DFT results

| Compound | System | Functional | Remark | Result |
|---|---|---|---|---|
| ZrO2, tetragonal, S.G. P42/nmc, cation sites 6.25% Ca and 6.25% Mo | zero stress, one Zr28Ca2Mo2O64 special quasirandom structure (SQS) | r2SCAN+rVV10 | - | mean Born dynamical charge of Ca 2.55 e; mean Born dynamical charge of Zr 5.46 e; mean Born dynamical charge of Mo 5.89 e; mean Born dynamical charge of O -2.65 e |
| polar orthorhombic ZrO2 (space group 29) with cation-site Ca at 6.25% and compensating O vacancies on 3.12% of the O sublattice | (001) layer biaxially strained by 0%, one Zr30Ca2O62 quasirandom cell, no configurational averaging | r2SCAN+rVV10 | the polar phase is strongly distorted | mean Born dynamical charge of Ca 2.52 e; mean Born dynamical charge of Zr 5.35 e; mean Born dynamical charge of O -2.67 e |